We ran r2SCAN on a learned potential's geometries on an extra O atom in amorphous Ru50Zr50 (mean over cells) (remark: a learned potential made the glass) and found that its average hop length on the easiest percolating route is 1.4 Å.